DFT results

crystal	method	distance to the nearest Mg atom (at its lowest site) [Å]	height above the clean surface's outermost atom (at its lowest site) [Å]	magnitude of its Hirshfeld spin moment (at its lowest site) [μB]
a single Si adatom on Mg(0001)	r2SCAN+rVV10	2.58	1.64	0.00